DFT results

LAK predicts that SnSi3 (P3m1) has a theoretical band gap of 0.48 eV.